Calculated properties

With r2SCAN+rVV10, we obtain for the reaction Zr-O + CH3OH → Zr-OCH3 + H-O of one molecule with one Zr-O bond in amorphous ZrO2 network (at one 2.18 Å bond picked for a low product, with the attacked Zr bonded to 6 O, and the leaving O to 4 Zr at angles of 100°, 103° and 106° to the bond, at the transition state) (remark: a learned potential made the glass; other bonds change too; the attacked bond doesn't fully break) a Bader effective charge of the Zr being attacked of 2.63 e, a Bader charge on the leaving O atom of -1.33 e, a net atomic charge of the molecule's O from Bader analysis of -1.23 e and a net Bader charge on the transferring H of 0.58 e.